Calculated properties

vdW-DF-cx predicts that Fe₃Zn (space group Fm3̄m) has a net magnetic moment μ of 1.72 μB per atom. PBEsol gives Fe2Co2Ni (space group R3m) (-1.2% biaxial strain in the (0001) plane) (remark: doubtful) a net magnetic moment μ of 1.65 μB per atom. rVV10+SOC gives O (oxygen) (space group P4₁2₁2) a net magnetic moment μ of 1.00 μB per atom. PBEsol predicts that MnCu₄Sn (space group R3m) has a net magnetic moment μ of 0.00 μB per atom. HISS gives FeCo₃Pt₂Ni₂ (space group P4̄m2) (at 4 GPa) a net magnetic moment μ of 1.45 μB per atom. HSE06 predicts that GdCu₂ (space group Imma) (+1.5% biaxial strain in the (001) plane) has a net magnetic moment μ of 2.48 μB per atom. r²SCAN gives URuSb2 (space group P4/nmm) a net magnetic moment μ of 0.57 μB per atom. PBEsol predicts that LuMoFe (space group Imma) has a net magnetic moment μ of 0.28 μB per atom. LDA predicts that FePt (iron platinum) (space group Pm3̄m) (remark: not the ground state) has a net magnetic moment μ of 1.72 μB per atom. When FePt (L1_0, P4/mmm) is measured, the saturation moment per atom is 1.7 μB (approximate value, magnetometry). HSE06 predicts that Cu₂CoCrO₄ (space group P3̄m1) (spins up-up-down) has a net magnetic moment μ of 0.12 μB per atom. r²SCAN gives MnCo₂Zn₃ (space group Cmmm) (-0.5% biaxial strain in the (001) plane) a net magnetic moment μ of 1.05 μB per atom. PBEsol predicts that SrMnO3 (space group R-3c) (spins ferromagnetic) has a net magnetic moment μ of 0.60 μB per atom. PBEsol+SOC predicts that RbKNaCuF₆ (space group F4̄3m) has a net magnetic moment μ of 0.20 μB per atom. vdW-DF2 predicts that Ca₂CoCuN₂ (space group Pmmm) has a net magnetic moment μ of 0.00 μB per atom. vdW-DF-cx predicts that FeB (iron monoboride) (space group Pnma) has a net magnetic moment μ of 0.56 μB per atom. Measurements on it find a saturation moment per atom of 0.56 μB (extrapolated to 0 K). LDA gives Fe6GaTl (space group P4/mmm) (+1.5% biaxial strain in the (001) plane, other dimensions held) a net magnetic moment μ of 1.72 μB per atom. MS-PBEl gives CsMnOsO6 (space group P312) a net magnetic moment μ of 0.44 μB per atom. r²SCAN predicts that PuAu₅ (space group P6/mmm) has a net magnetic moment μ of 0.96 μB per atom. PBEsol gives CoNi₃Se₄ (space group P4̄3m) (-1.5% biaxial strain in the (110) plane) a net magnetic moment μ of 0.16 μB per atom. HSEsol gives CsRbMgCrH6 (space group P3m1) (spins ferromagnetic) a net magnetic moment μ of 0.20 μB per atom. HSE06 gives Mn₃FeSn₂F₁₂ (space group C2) a net magnetic moment μ of 1.06 μB per atom. PBEsol+SOC predicts that Co₄Fe₃Pd (space group P6̄m2) has a net magnetic moment μ of 1.79 μB per atom. PBEsol gives PtPd₅Ni₆ (space group Pmm2) (remark: doubtful) a net magnetic moment μ of 0.51 μB per atom. MS2 predicts that NbCo3Si2 (space group P4/mmm) has a net magnetic moment μ of 0.24 μB per atom. HSE06 predicts that wolframite-type nickel(II) molybdate (space group P2/c) (-1% biaxial strain in the (001) plane) has a net magnetic moment μ of 0.33 μB per atom. BEEF-vdW predicts that MnPtNi₂ (space group P4/mmm) (at 2.5 GPa) has a net magnetic moment μ of 1.26 μB per atom. SCAN gives Mn₃HgS₄ (space group Pmm2) (remark: not the ground state) a net magnetic moment μ of 1.88 μB per atom. PBEsol gives CrCo2Ge (space group P4/mmm) (+0.8% biaxial strain in the (110) plane) a net magnetic moment μ of 1.00 μB per atom. WC predicts that Mo₂CoGe (space group F4̄3m) has a net magnetic moment μ of 0.22 μB per atom. PBEsol predicts that ordered Zr₀.₅Ti₀.₅MnCo (space group P4̄m2) has a net magnetic moment μ of 0.37 μB per atom. r²SCAN gives MgFe2O3 (space group Immm) (on the lattice of MgCu2O3) a net magnetic moment μ of 1.33 μB per atom. PBEsol gives CeFeSi (space group P4/nmm) (+1.5% biaxial strain in the (001) plane) a net magnetic moment μ of 0.07 μB per atom.